{"formula": "tetragonal Au1 Cs2 I6 Tl1", "sg": "P4/mmm", "case": "pressurized to 2 GPa", "xc": "DFT-LDA", "remark": "doubtful", "density of electronic states g(E) within roughly 0.2 eV on either side of the Fermi level [states/eV per atom]": 0.213}
{"formula": "rhombohedral Co1 Mg1 O2", "sg": "R-3m", "xc": "PET-OMat-S (machine-learned potential)", "GH [GPa]": 102.3, "polycrystalline Young's modulus (Hill) [GPa]": 248.5, "C11 [GPa]": 289.6, "C12 [GPa]": 78.11, "C13 [GPa]": 66.51, "C33 [GPa]": 301.0}
{"formula": "PbSrTi2O6", "sg": "Amm2", "case": "on the lattice of BaSrTi2O6", "xc": "mBJ", "electron effective mass [mₑ]": 0.99}
{"formula": "Na4HgVO5", "sg": "Cmcm", "xc": "PBE+U", "V/N [Å³ per atom]": 14.4}
{"formula": "zinc-blende InSb", "sg": "F-43m", "case": "(001)-plane biaxial strain: +3%", "xc": "GGA-PBEsol", "energy relative to the unstrained structure [meV/atom]": 9.566, "mean in-plane normal stress in the tension-positive convention [GPa]": 1.608}
{"formula": "tetragonal Pb2 S1 Te1", "sg": "P4/mmm", "xc": "r2SCAN meta-GGA", "V/N [Å³ per atom]": 31.1}
{"formula": "trigonal Li3 Na3 Sb2", "sg": "P3m1", "xc": "revPBE", "electron effective mass [mₑ]": 0.13}
{"formula": "ilmenite-type ZnTiO3", "xc": "GGA-PBEsol", "energy relative to the C2/m phase [meV/atom]": -97.56}
{"formula": "Hg6S2SeTe3", "sg": "Cm", "case": "+2% biaxial strain in the (001) plane, other dimensions held", "xc": "DFT-LDA", "energy relative to the unstrained structure [meV/atom]": 7.804, "mean in-plane normal stress in the tension-positive convention [GPa]": 2.070}
{"formula": "tetragonal Ga1 N2 Sc1", "sg": "P4/mmm", "case": "lattice parameters set to ScInN2 values", "xc": "WC", "remark": "doubtful", "density of electronic states g(E) within roughly 0.2 eV on either side of the Fermi level [states/eV per atom]": 0.068}
{"formula": "trigonal As1 In2 La1 O6", "sg": "P-3m1", "xc": "MACE-MPA-0+D3(BJ) (machine-learned potential)", "C44 [GPa]": 51.05, "Poisson's ratio (Hill)": 0.344, "aggregate compressional wave velocity VP [km s⁻¹]": 5.352, "S-wave velocity of the polycrystalline material [km s⁻¹]": 2.610, "θD from the mean sound velocity [K]": 356.3}
{"formula": "V5Cd2C3", "sg": "R-3m", "xc": "GGA-PBE", "largest local magnetic moment (spin contribution) [μ_B]": 0.000}